Calculated properties

We ran transition-state theory on r2SCAN+rVV10 on the reaction Ru(EtCp)(dmpd) → C14H19Ru* + H* (by C-H scission; Ru(EtCp)(dmpd) = (2,4-dimethylpentadienyl)(ethylcyclopentadienyl)ruthenium) at a full inhibitor layer of butylphosphonic acid (bound by BuPO3H2 → PC4H10O3* + ½ H2; 5.7 per nm²), less one molecule per cell, on clean ruthenium (0001) surface (1.57 nm² supercell, gas pressure 10 Pa) (remark: not checked against measurements; a higher saddle may lie on the way; an unconfirmed saddle; the reference layer relaxed to a lower form; with estimated vibrations) and found that its Ea(from adsorbed state, 250 °C) in the Arrhenius rate law is 2.98 eV, its log₁₀ of the Arrhenius prefactor for the surface reaction starting from the adsorbed state, in s⁻¹, at 250 °C is 14.0, its lg(k/s⁻¹) for the reaction starting from the adsorbed state, 250 °C is -14.7 and its log10 of the reaction probability at 250 °C is -29.1.

We ran ωB97M-V//r2SCAN+rVV10 on the reaction O-H* + SiCl4 → O-SiCl3* + HCl on OH-terminated amorphous SiO2 (4.1 OH nm⁻²) (1.45 nm² periodic slab model) (remark: r2SCAN+rVV10 missed its lab check on barriers; one patch of a glass that a learned potential made; the adsorbed and transition states count from slightly different forms of the surface; the slab has a lower form) and found that its ETS − EIS, with the adsorbed state as initial state (IS) is 1.17 eV.

We ran rev-vdW-DF2//r2SCAN+rVV10 on N2O adsorbed on hydroxylated monoclinic HfO2(-111), with 2.3 terminal OH, 2.3 bridging OH and 2.3 H2O per nm² (coverage 0.76 per nm², intact) (remark: not checked against measurements) and found that its adsorption energy E_ads (negative = exothermic) is -0.38 eV.

We ran DFT (r2SCAN) on an O atom (bonded to 2 In and 2 Zn; 2.84 Å from the defect) at an O vacancy holding one H (charge +1; as H on metal; the missing O was bonded to 1 In and 3 Zn; nearest metals Zn at 1.9 Å, In at 1.9 Å, Zn at 2.0 Å, Zn at 3.1 Å and Zn at 3.2 Å) in InGaZnO4 in a low-density amorphous state at 4.75 g/cm³ (remark: such values missed their lab check; a learned potential made the glass) and found that its ¹⁷O quadrupolar coupling constant C_Q is -2.46 MHz and its electric field gradient asymmetry parameter is 0.86.